First-principles data

- CsBeCl$_3$ [C2/m], (110) surface, 20.9 Å thick layer: HSE12 (remark: doubtful: it includes the strain energy of another functional's geometry) surface formation energy 0.10 J m-2
- K$_3$Sb$_2$ [C2/c], (110) surface, 6.4 Å thick layer: r2SCAN+rVV10 surface formation energy 0.25 J m-2
- B20 PdGa, (001) surface, 7.3 Å thick layer: HSE06 (remark: doubtful: it includes the strain energy of another functional's geometry) surface formation energy 1.16 J m-2
- Au$_5$Cu$_4$Ge [P4/mmm], (110) surface, 8.8 Å thick layer: PET-OMat-S (machine-learned potential) surface formation energy 0.86 J m-2
- Ac$_2$Cu$_2$O$_5$ [C2/m], (100) surface, 12.7 Å thick layer: HSE06 (remark: doubtful: it includes the strain energy of another functional's geometry) surface formation energy 0.52 J m-2
- tin dioxide (SnO$_2$) [Pnma], (001) surface, 11.3 Å thick layer: PBEsol surface formation energy 0.72 J m-2
- TiCu$_2$ [P6/mmm], (10$\bar{1}$0) surface, 7.3 Å thick layer: r2SCAN surface formation energy 2.32 J m-2
- strontium nitride hydride (Sr$_2$NH) [R$\bar{3}$m], (10$\bar{1}$0) surface, 5.4 Å thick layer: PBEsol surface formation energy 0.91 J m-2
- Hf$_2$Ru [P4/mmm], (110) surface, 9.1 Å thick layer: PET-OMat-S (machine-learned potential) surface formation energy 1.76 J m-2
- SrZn$_2$AlSi [I4mm], (100) surface, 8.5 Å thick layer: r2SCAN surface formation energy 0.97 J m-2
- LuYO$_4$ [Cm], (010) surface, 9.1 Å thick layer: r2SCAN surface formation energy 1.55 J m-2
- Hf$_4$SbAs$_2$P [P$\bar{6}$m2], (11$\bar{2}$0) surface, 3.8 Å thick layer: HSE06 (remark: doubtful: it includes the strain energy of another functional's geometry) surface formation energy 1.02 J m-2
- Pb$_2$SSe [I4$_1$/amd], (110) surface, 4.2 Å thick layer: HSE06 (remark: doubtful: it includes the strain energy of another functional's geometry) surface formation energy 0.17 J m-2
- SrCaNF [R3m], (11-20) surface, 5.4 Å film: HSE06 surface formation energy 1.14 J m-2
- MnRuNiGa [F-43m], (110) surface, 6.2 Å film: MACE-MPA-0 (machine-learned potential) surface formation energy 1.73 J m-2
- Y2SnC [P63/mmc], (11-20) surface, 9.0 Å film: HSE06 (remark: doubtful: it includes the strain energy of another functional's geometry) surface formation energy 1.26 J m-2
- TaW$_4$Ir$_5$ [P4/mmm], (110) surface, 7.8 Å thick layer: PBEsol surface formation energy 3.74 J m-2
- Ni$_7$GaAs$_2$ [I4/mmm], (100) surface, 7.2 Å thick layer: PET-OMat-S (machine-learned potential) (remark: doubtful: the cells may differ in a second way, such as a distortion that only some of them made, so their differences needn't come from the stated change) surface formation energy 1.32 J m-2
- Co$_3$Cu [R$\bar{3}$m], (11$\bar{2}$0) surface, 6.1 Å thick layer: AM05 (remark: doubtful: it includes the strain energy of another functional's geometry) surface formation energy 2.91 J m-2
- Mn$_2$Ga$_2$Sn [P$\bar{3}$m1], (0001) surface, 14.9 Å thick layer: optPBE-vdW surface formation energy 1.39 J m-2
- Rh$_2$In$_2$Sn [P4/mbm], (100) surface, 10.6 Å thick layer: optPBE-vdW (remark: doubtful: it includes the strain energy of another functional's geometry) surface formation energy 1.15 J m-2
- orthorhombic perovskite yttrium indium oxide, (100) surface, 11.6 Å thick layer: vdW-DF-cx (remark: doubtful: it includes the strain energy of another functional's geometry) surface formation energy 1.45 J m-2
- Mg$_2$Y$_3$Sc [P4/mmm], (101) surface, 3.5 Å thick layer: LDA (remark: doubtful: it includes the strain energy of another functional's geometry) surface formation energy 1.27 J m-2
- Nb$_5$Se$_4$ [I4/m], (001) surface, 3.4 Å thick layer: MS0 (remark: doubtful: it includes the strain energy of another functional's geometry) surface formation energy 1.31 J m-2